Formula, Space group, Theory, Density of states within about 0.2 eV of the Fermi level [states/eV per atom], Mean Fermi velocity [10⁵ m/s]
HfNiSi₂, P4/mmm, DFT-PBEsol, 0.458, 5.174